Calculated properties

DFT-LDA predicts that Pt6AuMn (Fm-3m) (remark: not the ground state; doubtful) has a density of states N(E) averaged over approximately E_F ± 0.2 eV of 1.069 states/eV per atom.
r²SCAN gives Ca3CuAl3Si2 (No. 189) an electrical resistivity at 300 K of 47.2 uOhm cm.
PET-OMat-S (machine-learned potential) predicts that HfLiNi (I4mm) has a formation enthalpy of -0.09 eV per atom.
PET-OMat-S (machine-learned potential) predicts that AgCd2InSe4 (Cm) has a minimum optical phonon frequency ω_min at the Γ point (imaginary modes negative) of 25.75 cm⁻¹.
GGA-PBEsol predicts that ZrPdGe2 (No. 129) (remark: without LO-TO splitting) has a top zone-centre optical mode of 239 cm⁻¹.
r²SCAN predicts that Sr2CuAg (No. 123) has a basal-plane ρ_e-ph at 300 K of 17.47 uOhm cm, a c-axis electron-phonon resistivity at 300 K of 16.68 uOhm cm, an electron-phonon coupling parameter of 0.438 and an electronic mean free path ℓ at 300 K of 7.181 nm.
r²SCAN+SOC gives Ti2GeN (No. 194) a formation enthalpy of -1.30 eV per atom.
GGA-PBEsol predicts that Pb2Ti3O8 (No. 12) has a mean atomic volume of 13.5 Å³ per atom.